DFT results

Crystal; Case; Method; Remark; Equilibrium trap charge state with EF at Ev of a-InGaZnO4 [e]; Defect charge state with the Fermi level at the conduction band edge of amorphous InGaZnO4 [e]
an O vacancy with 2 La in place of 2 Hf beside it near the interface of amorphous HfO2 on amorphous InGaZnO4; 5.7 Å into the amorphous HfO2 from interface 1; HSE06; "one site in one model; shallow levels aren't counted"; 2; 0.00